First-principles data

formula & symmetry & case & functional & remark & result \\
\hline
MoAlN$_{2}$ & P3m1, No. 156 & - & DFT (LDA) & - & density of states N(E) averaged over approximately E$_{F}$ ± 0.2 eV 0.749 states/eV per atom; average electron speed at the Fermi level 2.328 10⁵ m/s \\
hexagonal ReB$_{2}$ & P6$_{3}$/mmc, No. 194 & uniaxial strain ε = -1% along [0001] & DFT-r2SCAN & - & density of states N(E) averaged over approximately E$_{F}$ ± 0.2 eV 0.191 states/eV per atom; strain-induced change in total energy 3.113 meV/atom; uniaxial stress (+ tensile, − compressive) -10.92 GPa \\
ZrV$_{2}$C$_{3}$ & I4/mmm, No. 139 & - & DFT-PBEsol & - & density of states N(E) averaged over approximately E$_{F}$ ± 0.2 eV 0.553 states/eV per atom; isotropic shear modulus μ (Hill approximation) 183.8 GPa; Young's modulus (Voigt–Reuss–Hill average) 449.3 GPa; elastic stiffness constant C$_{11}$ 502.9 GPa; elastic stiffness constant C$_{12}$ 182.8 GPa; elastic stiffness constant C$_{13}$ 116.4 GPa \\
AlB2-type ZrB$_{2}$ & - & P = 2.5 GPa & DFT-r2SCAN & - & density of states N(E) averaged over approximately E$_{F}$ ± 0.2 eV 0.094 states/eV per atom; direction-averaged Drude plasma frequency 4.584 eV; basal-plane Drude plasma energy ħω_p 4.650 eV; c-axis unscreened plasma energy 4.450 eV; ρ × λ (directional average) 22.62 10⁻¹⁶ Ω m²; bulk resistivity × MFP, basal plane 22.00 10⁻¹⁶ Ω m² \\
Cr3Si-type Mo$_{3}$Al & - & P = 3 GPa & DFT (LDA) & - & density of states N(E) averaged over approximately E$_{F}$ ± 0.2 eV 0.390 states/eV per atom \\
B2 TiRu & Pm-3m, No. 221 & - & DFT-r2SCAN & - & density of states N(E) averaged over approximately E$_{F}$ ± 0.2 eV 0.240 states/eV per atom; average electron speed at the Fermi level 6.698 10⁵ m/s; direction-averaged Drude plasma frequency 4.712 eV; ρ × λ (directional average) 16.52 10⁻¹⁶ Ω m² \\
CaGaO & P4/nmm, No. 129 & - & DFT-PBEsol & doubtful & density of states N(E) averaged over approximately E$_{F}$ ± 0.2 eV 0.169 states/eV per atom \\
beta-LiAl & - & P = 5 GPa & revPBE & - & density of states N(E) averaged over approximately E$_{F}$ ± 0.2 eV 0.161 states/eV per atom; average electron speed at the Fermi level 5.326 10⁵ m/s \\